We ran PET-OMAD-S (machine-learned potential) on ordered HgS0.5Se0.5 (space group Cm, monoclinic) and found that its formation energy is -0.2 eV/atom.
We ran PET-MAD-S 1.6 (machine-learned potential) on PbSiGe2 (space group P3m1, trigonal) and found that its formation energy is 0.2 eV/atom.
We ran PBEsol on Al3P2As (space group Cc, monoclinic) (remark: doubtful) and found that its mean electron effective mass is 0.32 m_e.
When W3Mo5N8 (space group P-6m2) (-1.5% biaxial strain in the (0001) plane) is calculated with PBEsol, the density of states within about 0.4 eV of the Fermi level is 0.384 states/eV per atom, the energy relative to the unstrained cell is 11.50 meV/atom and the mean in-plane stress, positive in tension is -12.35 GPa.